Simulation summary

Within rev-vdW-DF2//r2SCAN+rVV10, the etch step *RuO3 + *F → RuO3F(g) (the Ru is an adatom, and takes F from the terrace) on Ru(0001) with a terrace F density of 1.0 per nm² (1.01 nm² cell) (remark: not checked against measurements; other bonds change too; the open-shell product is less sure) is found to have an E_rxn to the isolated products of 5.38 eV. Within RPBE//rev-vdW-DF2, *SiHF → *SiF + *H over Mo(111) (remark: not checked against measurements) is found to have a ΔrE for separately adsorbed species of -0.41 eV.